First-principles data

- ruthenium [P6_3/mmc], substitutional-interstitial Si-O pair (Si on the Ru site), 96-atom host supercell: PBEsol on rescaled r2SCAN geometries (remark: not checked against measurements) E_bind for the most energetically favourable geometry found (positive if bound) 1.329 eV
- copper [Fm-3m], substitutional Ni-F pair (both on Cu sites), 108-atom host supercell: RPBE on rescaled r2SCAN geometries (remark: the same calculation in r2SCAN missed its lab check on indium's pairs in Cu and Ag) E_bind for the most energetically favourable geometry found (positive if bound) -0.005 eV
- molybdenum [Im-3m], substitutional-interstitial Mn-N pair (Mn on the Mo site), 108-atom host supercell: r²SCAN (remark: not checked against measurements; the functionals find different magnetic states; this functional magnetizes the host in some of these cells, perhaps spuriously; the interaction reaches far, so further shells and periodic images may matter) E_bind for the most energetically favourable geometry found (positive if bound) 0.776 eV
- single Cs atom on S-deficient freestanding monolayer 1T-TiS2, with a closest pair of S atoms removed from the top and bottom surfaces: r2SCAN+rVV10 (remark: this method missed its lab check; the empty opening is metastable) E_bind at the most favourable binding site, free-atom reference, positive when bound 3.47 eV, relative energy of the permeation transition state (reference: isolated atom) 0.03 eV, most favorable site energy measured from bulk cesium -2.69 eV, energy relative to bulk Cs at the transition state for passing through 0.81 eV, energy of the lowest-energy site referenced to the adatom on the pristine sheet 0.18 eV, E_TS for penetration vs. adatom on the pristine sheet 3.67 eV
- nickel monoaluminide [Pm-3m], defect pair of ruthenium and off-center oxygen, each replacing one nickel atom,, CsCl-type structure, 108-site supercell, pair separation 4.04 Å, lattice-site separation 2.86 Å, no shared host neighbors, O coordinated by 4 Al and 1 Ni: RPBE on rescaled r2SCAN geometries (remark: not checked against measurements; may include binding to the vacancy beside O) E_bind (> 0 attractive, < 0 repulsive) -0.001 eV
- cobalt [Fm-3m], pair of nitrogen and oxygen interstitials, pair at 4.30 Å in a cell of 108 lattice sites, no bridging host atoms, 6 Co in the first shell of N, 6 in that of O: r²SCAN (remark: not checked against measurements; r2SCAN overstates cobalt's moment) E_bind (> 0 attractive, < 0 repulsive) 0.009 eV
- single Cs atom on freestanding GaSe monolayer with one Se vacancy in the top Se layer: r2SCAN+rVV10 (remark: this method missed its lab check) E_bind at the most favourable binding site, free-atom reference, positive when bound 2.62 eV, most favorable site energy measured from bulk cesium -1.84 eV, energy of the lowest-energy site referenced to the adatom on the pristine sheet -1.29 eV
- one Pb atom on suspended single-layer h-BN with a 21.8° tilt GB made of 5-7 rings, N-N bonded: rev-vdW-DF2 on r2SCAN+rVV10 geometries (remark: the same calculation in r2SCAN+rVV10 missed its lab check) E_bind at the most favourable binding site, free-atom reference, positive when bound 1.40 eV, relative energy of the permeation transition state (reference: isolated atom) 3.75 eV, energy of the lowest-energy site referenced to the adatom on the pristine sheet -0.91 eV, E_TS for penetration vs. adatom on the pristine sheet 4.24 eV
- copper dialuminide [I4/mcm], substitutional-interstitial W-O pair (W on the Al site), theta phase, supercell of 96 atoms when defect-free: RPBE on rescaled r2SCAN geometries (remark: not checked against measurements; the interaction reaches far, so further shells and periodic images may matter) E_bind for the most energetically favourable geometry found (positive if bound) 0.186 eV
- one Pt atom on free-standing pristine monolayer 1H-WSe2, at 4% biaxial tension: HSE06+rVV10 on r2SCAN+rVV10 geometries (remark: the same calculation in r2SCAN+rVV10 missed its lab check) E_bind at the most favourable binding site, free-atom reference, positive when bound 3.05 eV
- rhodium [Fm-3m], substitutional-interstitial Cu-O pair (Cu on the Rh site), 108-atom host supercell: RPBE on rescaled r2SCAN geometries (remark: not checked against measurements) E_bind for the most energetically favourable geometry found (positive if bound) 0.294 eV
- one Cd atom on substrate-free monolayer 1H-WSe2 with a W-centred vacancy complex that includes all six Se neighbours, three from each face: r2SCAN+rVV10 (remark: this method missed its lab check; the empty opening is metastable) E_bind at the most favourable binding site, free-atom reference, positive when bound 3.72 eV, most favorable site energy measured from bulk cadmium -2.39 eV, energy of the lowest-energy site referenced to the adatom on the pristine sheet -3.49 eV
- nickel monosilicide [Pnma], pair of off-center substitutional N atoms on Ni sites, MnP structure type, 96-site cell, pair separation 2.60 Å (site separation 2.65 Å), no common host neighbour, one N with 3 Si neighbours, the other N with 3 Si and 1 Ni neighbours: RPBE on rescaled r2SCAN geometries (remark: not checked against measurements; may include binding to the vacancy beside N; the interaction reaches far, so further shells and periodic images may matter) E_bind (> 0 attractive, < 0 repulsive) 1.488 eV
- iridium [Fm-3m], interstitial carbon paired with off-centre substitutional fluorine on the iridium site, 108-site supercell, C–F distance 1.33 Å, 3 shared host neighbors, C coordinated by 3 Ir and F by 12 Ir: PBEsol on rescaled r2SCAN geometries (remark: not checked against measurements; may include binding to the vacancy beside F; the interaction reaches far, so further shells and periodic images may matter) E_bind (> 0 attractive, < 0 repulsive) 1.163 eV
- one Br atom on free-standing graphene with a divacancy whose 4 rim atoms each carry one H: RPBE-D3(0) on r2SCAN+rVV10 geometries (remark: barely checked against measurements) E_ads at the preferred site (vs. isolated atom, > 0 if bound) 0.95 eV, adsorption energy referenced to ½ Br2, at the deepest site 0.17 eV, energy of the deepest site relative to adsorption on the pristine sheet -0.14 eV
- one Cl guest atom on free-standing monolayer 1H-WSe2 with a top-and-bottom pair of V_Se (closest possible): r2SCAN+rVV10 (remark: barely checked against measurements) E_ads at the preferred site (vs. isolated atom, > 0 if bound) 3.26 eV, adsorption energy referenced to ½ Cl2, at the deepest site -1.97 eV, energy of the deepest site relative to adsorption on the pristine sheet -2.30 eV
- one Re atom on a free-standing 1H-MoTe2 monolayer with a top-bottom Te vacancy pair at the closest possible separation: HSE06+rVV10 on r2SCAN+rVV10 geometries (remark: the same calculation in r2SCAN+rVV10 missed its lab check) E_bind at the most favourable binding site, free-atom reference, positive when bound 5.69 eV, energy of the lowest-energy site referenced to the adatom on the pristine sheet -4.43 eV
- lone indium (In) atom on free-standing pristine monolayer 1H-MoS2, lattice stretched 6% in both in-plane directions: RPBE on r2SCAN+rVV10 geometries (remark: the same calculation in r2SCAN+rVV10 missed its lab check) E_bind at the most favourable binding site, free-atom reference, positive when bound 1.51 eV, relative energy of the permeation transition state (reference: isolated atom) 2.42 eV
- individual Sr atom on a free-standing 1H-MoTe2 membrane with a single-atom Mo vacancy: rev-vdW-DF2 on r2SCAN+rVV10 geometries (remark: the same calculation in r2SCAN+rVV10 missed its lab check) E_bind at the most favourable binding site, free-atom reference, positive when bound 3.70 eV, relative energy of the permeation transition state (reference: isolated atom) -1.42 eV, energy of the lowest-energy site referenced to the adatom on the pristine sheet -2.78 eV, E_TS for penetration vs. adatom on the pristine sheet -0.49 eV
- lone cadmium atom on a free-standing one-layer 1T-PtS2 membrane with one missing S atom in the top face: RPBE on r2SCAN+rVV10 geometries (remark: the same calculation in r2SCAN+rVV10 missed its lab check) E_bind at the most favourable binding site, free-atom reference, positive when bound -0.20 eV, relative energy of the permeation transition state (reference: isolated atom) 2.22 eV, energy of the lowest-energy site referenced to the adatom on the pristine sheet -0.19 eV, E_TS for penetration vs. adatom on the pristine sheet 1.84 eV